Calculated properties

1. a-InGaZnO (In:Ga:Zn = 2:3:1), H atom (neighbours Ga at 1.62 Å (which has 3 O), In at 2.42 Å (5 O); nearest O at 2.85 and 2.86 Å) at an O vacancy holding one H (charge +1; as H on metal; the missing O was bonded to 2 In and 2 Ga; nearest metals Ga at 1.9 Å, In at 2.3 Å, Ga at 2.5 Å, In at 2.8 Å and Ga at 3.6 Å): DFT-r2SCAN (remark: such values missed their lab check, which had only other elements; a learned potential made the glass) quadrupole coupling C_Q of ²H 0.066 MHz, field-gradient asymmetry η 0.04
2. non-crystalline Ga-Zn oxide of metal composition Ga:Zn = 5:1, H atom (neighbours Ga at 1.62 Å (which has 3 O), Ga at 1.75 Å (4 O); nearest O at 2.46 and 2.52 Å; H at 2.13 Å) at an O vacancy holding two H (charge 0; as two H on metals; the missing O was bonded to 3 Ga; nearest metals Ga at 1.7 Å, Ga at 1.9 Å, Ga at 2.3 Å, Ga at 3.3 Å and Ga at 3.4 Å): DFT-r2SCAN (remark: such values missed their lab check, which had only other elements; a learned potential made the glass) quadrupole coupling C_Q of ²H 0.086 MHz, field-gradient asymmetry η 0.34
3. a-InGaZnO (In:Ga:Zn = 2:1:3), H atom (neighbours Zn at 1.68 Å (which has 3 O), Zn at 1.86 Å (4 O); nearest O at 2.66 and 2.69 Å) at interstitial H (charge -1; as H on metal; nearest metals Zn at 1.7 Å, Zn at 1.9 Å, Zn at 2.5 Å, Zn at 2.8 Å and Zn at 3.1 Å): HSE06 on r2SCAN geometries (remark: such values missed their lab check, which had only other elements; a learned potential made the glass; usually not the lowest form at this charge; includes a lasting rearrangement of the glass) quadrupole coupling C_Q of ²H 0.062 MHz, field-gradient asymmetry η 0.08
4. amorphous Ga-Zn oxide (Ga:Zn = 1:1), H atom (neighbours Ga at 1.55 Å (which has 4 O), Zn at 2.11 Å (4 O); nearest O at 2.28 and 2.48 Å) at interstitial H (charge -1; as H on metal; nearest metals Ga at 1.5 Å, Zn at 2.1 Å, Ga at 2.7 Å, Zn at 2.9 Å and Ga at 3.1 Å): DFT-r2SCAN (remark: such values missed their lab check, which had only other elements; a learned potential made the glass; usually not the lowest form at this charge; includes a lasting rearrangement of the glass) quadrupole coupling C_Q of ²H 0.087 MHz, field-gradient asymmetry η 0.05